We ran ωB97M-V//ωB97X-D3(BJ) on gaseous AlMe (name: methylaluminium) and found that its vertical IP is 7.77 eV and its adiabatic ionisation potential (AIP) is 7.74 eV.